First-principles data

Compound  Space group  System  Functional  Remark  Result
gaseous Sb(OiPr)3  -  -  PBE0-D3(BJ)  -  d_min(Sb-O), central atom to ligand 1.939 Å; r_max(Sb–O), central atom to ligand 1.959 Å; intrinsic atomic orbital (IAO) charge of the central Sb atom 1.44 e; Bader charge of the central Sb atom 1.91 e
IGZO  P2/m  Si–vacancy defect pair (SiGa–VZn), cation-ordered structure, lowest-energy configuration for each charge state  DD-r2SCAN  not checked against measurements  ΔV_rel (q = -1, EF = EV) -3.7 Å3; trace of the relaxation volume tensor for q = -1, EF at the CBM -7.3 Å3; strain derivative of the defect formation energy, dE_f/dε, for biaxial tension in the (001) plane, q = -1, EF at the VBM 22 meV/%; strain coefficient of the formation energy for uniaxial stress along [100], tension positive, charge state q = -1, EF = VBM -17 meV/%
α-quartz SiO2(0001) with 9.7 geminal silanols per nm²  -  etch step (*O)2SiF2 + COF2(g) → (*O)SiF3 + *OCOF (COF2 breaking the Si-O back bond), 1.44 nm² cell  HSE06-D3(BJ)//r2SCAN+rVV10 with a CCSD(T) cluster correction  not checked against measurements  reactant adsorption energy (negative if bound) -0.37 eV; E(product) − E(separated reactants) 0.76 eV
aqueous half-reaction [Cu(CH2N5)(H2O)5]⁺ + e⁻ ⇌ [Cu(CH2N5)(H2O)] + 4 H2O  -  ligand, in any protonation state: 5-aminotetrazolate  ωB97M-V/SMD//B3LYP-D4 with 12 explicit outer waters  the method's mean absolute error on like measurements is 0.19 V; a structure keeps a stray imaginary mode  standard electrode potential vs SHE 0.23 V
sapphire (alumina)  -  Se substituting for O (SeO)  HSE06  a charge may not be stable; an unsure finite-size correction; the carriers may be the host's own; the host's gap may be too narrow  transition level (6+/5+) above Ev 0.19 eV; transition level (6+/5+) below Ec 7.92 eV
a free-standing (111) film of 5 cation layers cut from cubic P-43m ZrO2  -  with 4 H2O taken up on each face per 45 Å² cell  r2SCAN on r2SCAN+rVV10 geometries  not checked against measurements; the film left that phase as it relaxed, and what it became depends on the search  surface excess energy per unit area relative to the parent crystal and gaseous H₂O at 0 K, averaged over both sides -0.412 J m-2; energy measured from the monoclinic (P21/c) bulk and a reservoir of free H₂O at 0 K -3.7 meV per cation
Sb substituting for one Al atom at a depth of 4.7 Å in Al(111)  -  -  RPBE on rescaled rev-vdW-DF2 geometries  the same calculation in rev-vdW-DF2 missed its lab check on pure metals  energy change on replacing one aluminum atom with antimony drawn from gaseous SbH₃ less 3/2 H₂, the removed atom going to solid aluminum 0.08 eV
clean (110) surface of molybdenum  -  B atom (in BCl2; bonded to 2 Cl, and to 3 Mo of the surface) of the adsorbed product of the step BCl3 → BCl2* + Cl*, surface coverage 0.89 nm⁻²  RPBE ΔSCF on r2SCAN+rVV10 geometries  not checked against measurements; the product may have lower forms  EB(B 1s) + Φ(adsorbate-free surface) − EB(B 1s of B bonded to 3 Cl in gas-phase BCl₃) -5.50 eV